First-principles data

DFT-PBEsol run on NaICl2 [P63/mmc], (10-10) surface, 11.4 Å thin film finished: surface energy σ = 0.08 J/m²
HISS run on HfTiMo2N4 [C2/m], (010) surface, 4.3 Å film (remark: doubtful: it includes the strain energy of another functional's geometry) finished: surface energy σ = 2.60 J/m²
DFT (LDA) run on Ni4ZnAl [C2/m], (100) surface, 7.6 Å thin film (remark: doubtful: it includes the strain energy of another functional's geometry) finished: surface energy σ = 2.61 J/m²
N12 run on RhPtNiGa [F-43m], (110) surface, 6.3 Å thin film (remark: doubtful: it includes the strain energy of another functional's geometry) finished: surface energy σ = 1.78 J/m²
DFT-r2SCAN run on Ag3Cu [R-3m], (11-20) surface, 12.7 Å thin film finished: surface energy σ = 1.10 J/m²
DFT-HSE06 run on BaScCuSe3 [P21/m], (010) surface, 8.0 Å film finished: surface energy σ = 0.52 J/m²
MS-B86bl run on Mg2Cd3S2Se3 [Cm], (010) surface, 4.2 Å thin film (remark: doubtful: it includes the strain energy of another functional's geometry) finished: surface energy σ = 0.26 J/m²
BLYP run on Ta2Ni3 [P4/nmm], (100) surface, 9.4 Å film (remark: doubtful: it includes the strain energy of another functional's geometry) finished: surface energy σ = 2.44 J/m²
SG4 run on LaPdP [P63/mmc], (11-20) surface, 6.3 Å film (remark: doubtful: it includes the strain energy of another functional's geometry) finished: surface energy σ = 1.43 J/m²
DFT-PBEsol run on ordered In0.6Ga0.4Sb [I-4m2], (100) surface, 6.7 Å thin film finished: surface energy σ = 0.50 J/m²
DFT-r2SCAN run on ordered CaS0.8Se0.2 [C2/m], (100) surface, 11.6 Å thin film finished: surface energy σ = 1.38 J/m²
r2SCAN+rVV10 run on Ti2Co3Al [Cmmm], (100) surface, 4.1 Å thin film (remark: doubtful: it includes the strain energy of another functional's geometry) finished: surface energy σ = 2.62 J/m²
DFT-HSE06 run on Ru2Ni2Cu3 [R3m], (11-20) surface, 3.9 Å film (remark: doubtful: it includes the strain energy of another functional's geometry) finished: surface energy σ = 1.65 J/m²
r2SCAN+rVV10 run on ScNi8P2 [C2/m], (001) surface, 13.4 Å thin film finished: surface energy σ = 2.38 J/m²
DFT-r2SCAN run on PtCuAl [F-43m], (110) surface, 8.2 Å film finished: surface energy σ = 1.32 J/m²
DFT-r2SCAN run on HgIn2PbCl4 [C2/m], (010) surface, 10.8 Å thin film finished: surface energy σ = 0.20 J/m²